DFT results

The reaction Ru(chd)(CO)3 → Ru(chd)(CO)2* + CO* (Ru(chd)(CO)3 = tricarbonyl(1,3-cyclohexadiene)ruthenium) at a full inhibitor layer of butanethiol (bound by BuSH → C4H9S* + ½ H2; 6.1 per nm²), less one molecule per cell, on Cu (111), bare (1.48 nm² cell) was studied in r²SCAN+rVV10 (remark: not checked against measurements), where its transition-state energy (relative to the separated reactants) equals 1.84 eV, its activation barrier (from the adsorbed state) equals 2.44 eV, its shift of the transition-state energy by the inhibitor (inhibited less uninhibited surface, each at its best site) equals 2.89 eV and its reaction energy (from the separated reactants to the adsorbed products) equals 1.78 eV.
The reaction [C4H9S]* + ZnEt2 → Et* + [C4H9S]ZnEt (ZnEt2 = diethylzinc) at a full inhibitor layer of butanethiol (bound by BuSH → C4H9S* + ½ H2; 5.6 per nm²) on clean (100)-oriented TiN surface (1.78 nm² cell) was studied in optB88-vdW//r²SCAN+rVV10 (remark: not checked against measurements; from a constrained structure, not a true saddle; the products lie above the transition state; the reference layer relaxed to a lower form; the top may be a constrained point on the way into the layer), where its transition-state energy (relative to the separated reactants) equals 1.43 eV.
The reaction HfCl4 → HfCl3* + Cl* at a full inhibitor layer of dichlorodimethylsilane (bound by SiMe2Cl2 + H* → SiC2H6Cl* + HCl; 3.3 per nm²) on non-crystalline HfO2 with 6.7 surface OH groups per square nanometer (1.19 nm² cell) was studied in optB88-vdW//r²SCAN+rVV10 (remark: not checked against measurements; an unconfirmed saddle; one patch of a glass that a learned potential made), where its transition-state energy (relative to the separated reactants) equals 1.36 eV, its activation barrier (from the adsorbed state) equals 2.18 eV and its shift of the transition-state energy by the inhibitor (inhibited less uninhibited surface, each at its best site) equals 3.36 eV.
Within r²SCAN+rVV10, the reaction Cu(hfac)2 → Cu(hfac)* + hfac* (Cu(hfac)2 = bis(hexafluoroacetylacetonato)copper) at a full inhibitor layer of aniline (bound by aniline → C6H6N* + ½ H2; 1.9 per nm²), less one molecule per cell, on bare Ru(0001) (1.57 nm² cell) (remark: not checked against measurements; from a constrained structure, not a true saddle) is found to have a transition-state energy (relative to the separated reactants) of -4.12 eV and a shift of the transition-state energy by the inhibitor (inhibited less uninhibited surface, each at its best site) of 0.40 eV.